Compound & Space group & System & Theory & Remark & Result & experiment \\
\hline
GaN(0001), with OH on three in four of the top Ga atoms and H2O on the rest, after adsorbing 5.7 HF per nm² & - & 1.05 nm² cell & r2SCAN+rVV10 & a rebuilt layer, which a real surface needn't reach; the polar slab has an unscreened field; the starting surface has a lower form & broken back-bond count per simulation cell 4 & - \\
the gas-phase reaction Ru(CO)4(NMe3) → Ru(CO)4 + NMe3 & - & - & CCSD(T)//PBE0-D3(BJ) & - & enthalpy of bond dissociation at 298 K 111.3 kJ/mol & - \\
adsorbed N(CH$_{3}$)$_{2}$ on the Al/Ni-terminated (110) surface of NiAl & - & simulation cell of 0.94 nm² in the surface plane & optB88-vdW//rev-vdW-DF2 & not checked against measurements; the surface itself rearranges; at best metastable in rev-vdW-DF2; a forced packing, past saturation & ΔE$_{f}$ per adsorbate at θ = 7.5 nm⁻² (ref. CH$_{4}$(g), NH$_{3}$(g), H$_{2}$(g)) 2.79 eV & - \\
electron-induced loss of a singly charged fluorine cation from gas-phase GeF$_{3}$ leaving neutral GeF$_{2}$ and 2 free electrons & - & - & ωB97M-V//ωB97X-D3(BJ) & not checked against measurements & thermodynamic threshold (T = 0 K) 20.20 eV & - \\
amorphous InGaZnO$_{4}$ with a low mass density of 5.53 g cm⁻³ & - & O atom (bonded to 3 In and 1 Zn; 3.86 Å from the defect) at an O vacancy holding one H (charge +1; as H on metal; the missing O was bonded to 4 In; nearest metals In at 2.2 Å, In at 2.3 Å, In at 2.5 Å, In at 2.5 Å and Ga at 3.5 Å) & r2SCAN & such values missed their lab check; a learned potential made the glass & ¹⁷O quadrupole coupling constant (C_Q) 0.86 MHz; asymmetry parameter η of the electric field gradient tensor 0.47 & - \\
Al$_{2}$Lu & Fd$\bar{3}$m, #227 & 0.2 at% Lu above stoichiometry & PBEsol + dilute-defect thermodynamics & the same calculation in r2SCAN missed its lab check on diffusion in compounds & effective activation energy for Al vacancy-mediated diffusion at 300 °C (formation + migration) 1.81 eV; effective activation energy for Lu vacancy-mediated diffusion at 300 °C (formation + migration) 3.89 eV; Arrhenius activation energy of Al antisite-vacancy pair diffusion at 300 °C, including defect formation and migration 7.26 eV; Arrhenius activation energy of Lu antisite-vacancy pair diffusion at 300 °C, including defect formation and migration 1.86 eV; effective activation energy for divacancy-mediated diffusion at 300 °C (formation + migration) 4.60 eV; total effective activation energy Q for diffusion by Al_i at 300 °C, sum of interstitial formation and migration terms 4.50 eV & - \\
scission of surface-bound SiCl$_{3}$CH$_{2}$CHCH$_{2}$ into surface-bound CH$_{2}$CHCH$_{2}$ and SiCl$_{3}$ on the Co/Si termination of CoSi$_{2}$(110) & - & - & RPBE//rev-vdW-DF2 & only an estimate, as no saddle converged & barrier height from the adsorbed reactant to the transition state 1.35 eV; transition-state energy referenced to the vapour-phase reactant 1.33 eV & - \\
decomposition of adsorbed SiI$_{3}$N(C(CH$_{3}$)(NCH$_{3}$))(CH$_{3}$) to adsorbed N,N'-dimethylacetamidinate and adsorbed SiI$_{3}$ over Si-terminated NiSi$_{2}$(111) & - & Me-amd: N,N'-dimethylacetamidinate & r2SCAN+rVV10//rev-vdW-DF2 & not checked against measurements; a lower, chelated state may have been missed & ΔE$_{r}$ (each adsorbed species calculated separately) -1.62 eV & - \\
methylated a-SiO$_{2}$ (SiOCH model) with 2.8 Si-CH$_{3}$ and 1.4 OH per nm² & - & tricarbonyl(1,3-cyclohexadiene)ruthenium adsorbed on a full inhibitor layer of butylphosphonic acid (bound by BuPO3H2 + OH* → PC4H10O3* + H2O; 0.7 per nm²), lateral cell area: 1.45 nm² & optB88-vdW//r2SCAN+rVV10 & not checked against measurements; one patch of a glass that a learned potential made; the slab may have a lower form & molecular adsorption energy (negative if bound) -0.89 eV & - \\
face-centered cubic Ir & - & N interstitial migration, path: the lowest for long-range travel & PBEsol & this method missed its lab check & migration energy E$_{m}$ at ΔV/V$_{0}$ = -1.5% (hydrostatic) 2.140 eV; migration energy E$_{m}$ at ΔV/V$_{0}$ = +1.5% (hydrostatic) 2.104 eV; diffusion barrier with -2% equibiaxial strain applied in the (111) plane (most favourable orientation) 1.992 eV; diffusion barrier with +2% equibiaxial strain applied in the (111) plane (most favourable orientation) 1.845 eV; activation energy for migration in the most favorable orientation, uniaxially stressed along [100] to +1% strain 2.079 eV & - \\
4H-SiC & P63mc & Pd on Si's site, on the hexagonal site of Si, net spin 3 μB at charge -1 and 2 μB at charge -2 & HSE06 & - & (−1/−2) charge transition level above the VBM 2.54 eV; (−1/−2) charge transition level below the CBM 0.60 eV & - \\
adsorbate-free Ru (0001) facet & - & C atom (in C2H5; bonded to 2 H and C, and to 3 Ru of the surface; one of 2 alike) of the adsorbed product of the step ZnEt* → Zn* + Et* (earlier: ZnEt2 dissociates at its bond to Et), adsorbate coverage of 0.99 per nm² & r2SCAN ΔSCF on r2SCAN+rVV10 geometries & its lab check passed, but had no case like this; the product may have lower forms & C 1s binding energy (referenced to the Fermi level, calibrated to one measured line) 284.43 eV & - \\
the gas-phase ion-pair formation e⁻ + RhCl(CO) → Rh(CO)⁺ + Cl⁻ + e⁻ & - & - & ωB97M-V//ωB97X-D3(BJ) & not checked against measurements; a ground state's spin is unsure & thermodynamic threshold (T = 0 K) 7.38 eV & - \\
wurtzite GaN with Mg on 6.25% of the cation sites and compensating vacancies on 2.08% of the N sites & - & stress-free, one quasi-random Ga45Mg3N47 cell, single domain & LDA & not checked against measurements & elastic stiffness constant C$_{11}$ 329 GPa; elastic stiffness constant C$_{12}$ 129 GPa; elastic stiffness constant C$_{13}$ 97 GPa; elastic stiffness constant C$_{33}$ 369 GPa; elastic stiffness constant C$_{44}$ 86 GPa & - \\
gas-phase dissociative electron attachment e⁻ + Sb(vinyl)Cl2 → Sb(vinyl)Cl + Cl⁻ & - & - & B2GP-PLYP-D3(BJ)//ωB97X-D3(BJ) & not checked against measurements & thermodynamic threshold (T = 0 K) -0.17 eV & - \\
t-phase Hf$_{0.5}$Zr$_{0.5}$O$_{2}$ (space group P42/nmc) with 6.25 cation% Ti & - & in-plane lattice fixed to the polar phase's (001) plane at +1% biaxial strain, most stable orientation of this phase, one Hf$_{15}$Zr$_{15}$Ti$_{2}$O$_{64}$ special quasirandom structure & r2SCAN+rVV10 & the tetragonal cell is distorted, and is tetragonal only on average & effective coordination number (ECN) of O 3.1; mean bond distance of O to its bonded neighbours 2.112 Å & - \\
Nb$_{2}$B$_{3}$ & Cmcm, #63 & - & PBEsol + Boltzmann transport & the same calculation in r2SCAN missed its lab check & electron mean free path in the a direction at 295 K, as the ρλ product over the electron-phonon resistivity 10.0 nm; λ$_{b}$ at 295 K, electron mean free path from (ρλ)_b/ρ$_{ph}$,b 9.61 nm; EMFP at 295 K, ∥ c (ρλ product / phonon-limited resistivity) 10.6 nm; a-axis electron mean free path at 295 K (current-weighted average) 11.1 nm; current-weighted electron mean free path along the b axis at 295 K 10.5 nm; electron mean free path along [001], weighted by contribution to the current, at 295 K 11.6 nm & - \\
V & Im$\bar{3}$m, #229 & - & r2SCAN & - & length of lattice vector a 2.982 Å & a = 3.03 Å (bcc) \\
monoclinic HfO$_{2}$ & P2$_{1}$/c, #14 & (Si$_\text{Hf}$–H$_\text{i}$) defect complex, in the q = -1 charge state & r2SCAN & - & mean Bader charge on 2 O atoms at 2.0 Å from the defect centre -1.50 e; q$_{Bader}$(O) for one atom 2.1 Å from the defect center -1.49 e; mean Bader charge on 4 O atoms at 2.5 Å from the defect centre -1.29 e; mean Bader charge on 2 Hf atoms at 3.4 Å from the defect centre 2.63 e; mean Bader charge on 2 Hf atoms at 3.5 Å from the defect centre 2.65 e; q$_{Bader}$(Hf) for one atom 3.6 Å from the defect center 2.64 e & - \\
Si in place of Al at the 180° domain wall on (21-30) in wurtzite AlN & - & an IDB* with a kink every 2½ cells, whose step moves those kinks, at +2% biaxial strain across the polar axis, charge +1, one defect per 82 Å² of wall & r2SCAN+rVV10 & - & minimum bond length at Si in the minimum-energy configuration at the domain wall 1.78 Å; Q$_{B}$(Si), lowest-energy site at the wall 3.15 e; shortest Si bond length in the preferred domain 1.78 Å; Bader charge of Si in its preferred domain 3.14 e & - \\
the second transition state in the aqueous oxidation of the Si-H bond of Si(SiH3)F2-H (a cluster model of silicon) by peracetic acid & - & 3 further explicit waters, etchant at 1 mol/L, multistep oxidation; at this point: H-O forms, Si-H breaks, O-O breaks and H transfer & ωB97M-V/SMD//B3LYP-D4 & - & Si(central)–H(leaving) Wiberg index 0.57; intrinsic atomic orbital partial charge on the central silicon atom 1.39 e; leaving-hydrogen IAO charge -0.19 e & - \\
cubic GaAs & - & P$_\text{Ga}$, q = +1, 1 unpaired spin, defect density 1e20 cm⁻³, without phonon-carrier scattering & HSE06 (partly with r2SCAN force constants) + T-matrix and Boltzmann transport & the same calculation in r2SCAN missed its lab check on dopants that give free carriers; leaves out scattering by the defect's spin or reorientation; from a small supercell, whose images affect the defect strongly & mean rate of pure mass-difference scattering of phonons by defects at 0.5 THz 0.0032 ns⁻¹; mean rate of pure mass-difference scattering of phonons by defects at 1 THz 0.057 ns⁻¹; mean rate of pure mass-difference scattering of phonons by defects at 1.5 THz 0.38 ns⁻¹; mean rate of pure mass-difference scattering of phonons by defects at 2 THz 2.3 ns⁻¹; mean rate of pure mass-difference scattering of phonons by defects at 3 THz 18 ns⁻¹; mean rate of pure mass-difference scattering of phonons by defects at 4 THz 3.6 ns⁻¹ & - \\
splitting of surface-bound SiIN(C(CH$_{3}$)(NCH$_{3}$))(CH$_{3}$) into surface-bound SiN(C(CH$_{3}$)(NCH$_{3}$))(CH$_{3}$) and one iodine adatom on the CoSi(100) face terminated by both cobalt and silicon & - & - & r2SCAN+rVV10//rev-vdW-DF2 & the same calculation in rev-vdW-DF2 missed its lab check; an adsorbate has partly split; close to its periodic image, so may depend on the cell's size; the slab's lower magnetic state isn't used; the top lies below the separated reactants or products & barrier height from the adsorbed reactant to the transition state 0.10 eV & - \\
(2×1)-reconstructed Si$_{0.5}$Ge$_{0.5}$(100) with each dimer atom capped by a single H & - & surface Ge atom (bonded to 3 Ge, and to Ru of the adsorbate; 1.2 Å below the adsorbate-free surface's top heavy atom) beside reacted RuO4 (split into O3Ru (on Ge and Si) and O (on Si)), adsorbate coverage of 0.82 per nm² & HSE06 ΔSCF on r2SCAN+rVV10 geometries & its lab check passed, but had no case like this; one random arrangement of the alloy; a 3p hole stands in for the 3d one; other products may be lower & E$_{B}$(Ge 3d5/2) (adsorbate-free surface E$_{vac}$ = 0, calibrated to one experimental line) 34.11 eV; Ge 3d5/2 core-level shift with respect to the substrate line 0.42 eV & - \\